{"formula": "Ca2BiBr", "sg": "R-3m", "case": "-1% uniaxial deformation along [0001]", "xc": "LDA", "energy relative to the unstrained cell [meV/atom]": 0.281, "uniaxial stress, positive in tension [GPa]": -0.288}
{"formula": "Au5InSb", "sg": "P4/mmm", "xc": "r2SCAN", "theoretical band gap [eV]": 0.00}
{"formula": "BaCaW2O8", "sg": "I-4", "xc": "PBEsol", "remark": "doubtful", "electron effective mass [electron masses]": 2.01}
{"formula": "BaCaPtAl", "sg": "R3m", "xc": "SevenNet-l3i5 (machine-learned potential)", "volume [Å³ per atom]": 34.6}